First-principles data

CdSe/InAs grown on CdSe(110) by HSE06 with spin–orbit coupling → Ev(first layer) - Ev(second layer) -0.828 eV, theoretical band gap Eg of the first layer 1.39 eV, theoretical band gap Eg of the second layer 0.244 eV